DFT results

Formula, Space group, Theory, Result
Hf₂Pd₂Sn, P4/mbm, r2SCAN, tin 5p occupation number per atom 2.9; mean energy of the filled tin 5p states measured from the Fermi level -3.48 eV
CaAgBi₂, P4/nmm, r2SCAN+rVV10, "ε″ (interband, 0.5 eV) 129; ε″ (interband, 0.75 eV) 63; ε″ (interband, 1 eV) 35; ε″ (interband, 1.25 eV) 17; ε″ (interband, 1.5 eV) 9.5; ε″ (interband, 2 eV) 5.3"
Nb₂V₃Mn, R3̄m, r2SCAN, formation energy -0.11 eV/atom
K₄HCl₂F, P2/m, r2SCAN+rVV10, E_hull 32 meV atom⁻¹; atomization energy per atom 3.12 eV/atom; mass per unit volume 2.06 g/cc
ordered AuIn₀.₅Al₀.₅, P2₁/m, r2SCAN, absolute value of the nuclear quadrupole coupling constant of aluminum 5.43 MHz; highest-frequency Al NQR line 1.48 MHz
MgIr₂In₂, Immm, r2SCAN, absolute value of the nuclear quadrupole coupling constant of indium 191 MHz; highest-frequency In NQR line 31.8 MHz
SrCuSeF, P4/nmm, r2SCAN, C11 131 GPa; C12 29.4 GPa; C13 49.1 GPa; C33 85.6 GPa; C44 26.4 GPa; C66 23.1 GPa
Y3VO7, C2221, HSE06, calculated energy band gap 2.93 eV